DFT results

Formula, System, Functional, Remark, Stable charge state q for any E_F in the a-InGa3Zn2O8 gap [e]
Zn_i near the a-Al2O3/a-InGa3Zn2O8 interface, "4.7 Å into the amorphous InGa3Zn2O8 from interface 2, bonded to 5 O at charge +2", DFT-r2SCAN, one site in one model; shallow levels aren't counted; includes a wider rearrangement of the stack; the defect moves or rebonds away from this site, 2